Calculated properties

At the PBEsol level, AlLaO5Ti (C2/c, #15) shows an atomic volume of 12.4 Å³/atom.
At the PBEsol level, GaNi5P (P4/mmm, #123) (-1% biaxial strain in the (100) plane) shows an atomic volume of 11.1 Å³/atom.